crystal; space group; system; method; mean transverse strain ε_trans [%]
ordered Ga0.25Al0.75As0.25Sb0.75; R3m; uniaxial strain ε = +1.5% along [1-100]; r2SCAN; -0.345